Computed values

2×1-reconstructed Si(100) slab with both atoms of every dimer singly F-terminated, Al atom (bonded to 3 C, and to F of the surface) of intact adsorbed AlEt3, adsorption density 0.85 nm⁻² | r2SCAN ΔSCF on r2SCAN+rVV10 geometries (remark: its lab check passed, but had no case like this; its calibration, in a metal, may not carry over; at best metastable, as a reacted form is lower) | core-level Al 2p3/2 binding energy (from the vacuum level of the adsorbate-free surface, calibrated to one measured line) 77.78 eV
gas-phase dissociative ionization e⁻ + Y(OH)(OEt)2 → Y(OH)(OEt) + OEt⁺ (rearranged) + 2 e⁻ | CCSD(T)//ωB97X-D3(BJ) (remark: not checked against measurements) | thermochemical threshold energy at 0 K 11.15 eV